According to DD-PBE0 on HSE06 geometries, the vacancy–In complex (VGa–InGa) in hexagonal GaN (charge -1, spin 1, about Cs symmetry, nucleus: Ga with 4 N at 1.87 to 1.97 Å, 3.86 Å from the atom with the most spin) has a CQ(⁶⁹Ga) of -26.1 MHz and a Voronoi spin population of the atom of -0.002 electrons.